| Crystal | Space group | System | Method | Remark | Change in rigid work of separation per P atom relative to the pure crystal [eV] | Theoretical cohesive strength for rigid-block separation [GPa] | Relative change in cohesive strength (peak traction) vs. the pure crystal [%] |
|---|---|---|---|---|---|---|---|
| Rh (rhodium) | Fm3̄m | decohesion at a (111) layer of phosphorus atoms substituting for rhodium, 4.0 P atoms/nm² (1 per 4 primitive surface cells), charge-neutral supercell, cleaved between atomic layers 2.19 Å apart | DFT (r2SCAN) | not checked against measurements | -1.06 | 29.6 | -14.3 |